Calculated properties

Calculations on Hf₀.₅Zr₀.₅O₂ in the tetragonal P42/nmc phase with 6.25% cerium substitution on the cation sublattice (Hf₁₅Zr₁₅Ce₂O₆₄ SQS supercell, one configuration, matched to the polar phase's (111) plane at -1% biaxial strain, own lowest-energy orientation) with r2SCAN+rVV10 yield an effective coordination number of Ce of 7.6, a mean bond length of Ce of 2.291 Å, an effective coordination number of Hf of 6.6, a mean bond length of Hf of 2.138 Å, an effective coordination number of Zr of 6.7 and a mean bond length of Zr of 2.155 Å.

With r2SCAN+rVV10, we obtain for Ce-substituted Pbca HfO₂ (antipolar orthorhombic), Ce/(all cations) = 9.38% (no applied stress, one SQS realization with cell contents Hf₂₉Ce₃O₆₄) an effective coordination number of Ce of 6.8, a mean bond length of Ce of 2.263 Å, an effective coordination number of Hf of 6.8, a mean bond length of Hf of 2.138 Å, an effective coordination number of O of 3.4 and a mean bond length of O of 2.144 Å.

Calculations on m-Hf₀.₅Zr₀.₅O₂ (space group P21/c) with substitutional Y at 12.5% and Ce at 6.25% of cation sites plus charge-compensating vacancies at 3.12% of O sites (no applied stress, one SQS realization with cell contents Hf₁₃Zr₁₃Y₄Ce₂O₆₂) with r2SCAN+rVV10 (remark: the monoclinic phase is strongly distorted) yield an effective coordination number of Ce of 7.1, a mean bond length of Ce of 2.300 Å, an effective coordination number of O of 3.3 and a mean bond length of O of 2.147 Å.

Calculations on antipolar orthorhombic (Pbca) HfO2 with Ce on 6.25% of the cation sites (clamped to the polar phase's (111) plane at -1% biaxial strain, in its own lowest orientation, one quasi-random Hf30Ce2O64 cell) with r2SCAN+rVV10 yield an effective coordination number of Ce of 6.8, a mean bond length of Ce of 2.252 Å, an effective coordination number of Hf of 6.9, a mean bond length of Hf of 2.131 Å, an effective coordination number of O of 3.4 and a mean bond length of O of 2.134 Å.

Calculations on antipolar orthorhombic (Pbca) ZrO2 with Ce on 12.5% of the cation sites, with the dopants filling adjacent cation planes in turn, normal to the polar phase's a axis (supercell of Zr₂₈Ce₄O₆₄, σij = 0 for all components) with r2SCAN+rVV10 yield an effective coordination number of Ce of 6.8, a mean bond length of Ce of 2.269 Å, an effective coordination number of Zr of 6.8, a mean bond length of Zr of 2.155 Å, an effective coordination number of O of 3.4 and a mean bond length of O of 2.163 Å.

Calculations on HfO₂ in the tetragonal P42/nmc phase with 12.5% cerium substitution on the cation sublattice (Hf₂₈Ce₄O₆₄ SQS supercell, one configuration, matched to the polar phase's (001) plane at 0% biaxial strain, own lowest-energy orientation) with r2SCAN+rVV10 (remark: the tetragonal cell is distorted, and is tetragonal only on average) yield an effective coordination number of Ce of 7.5, a mean bond length of Ce of 2.304 Å, an effective coordination number of Hf of 6.4, a mean bond length of Hf of 2.128 Å, an effective coordination number of O of 3.3 and a mean bond length of O of 2.147 Å.

With r2SCAN+rVV10, we obtain for Ce-substituted anatase TiO₂ (1 Ce on Ti sites per 8 formula units) (stress-free, space group Cmm2) (remark: not checked against measurements; functionals give different space groups) an effective coordination number of Ce of 5.8, a largest displacement of Ce from its ideal site of 0.02 Å and a largest displacement of O from its ideal site of 0.57 Å.

With r2SCAN+rVV10, we obtain for tetragonal (P42/nmc) Hf0.5Zr0.5O2 with Ce on 37.5% of the cation sites (stress-free, one quasi-random Ce12Hf10Zr10O64 cell) an effective coordination number of Ce of 7.6, a mean bond length of Ce of 2.311 Å, an effective coordination number of Hf of 6.7, a mean bond length of Hf of 2.154 Å, an effective coordination number of Zr of 6.7 and a mean bond length of Zr of 2.172 Å.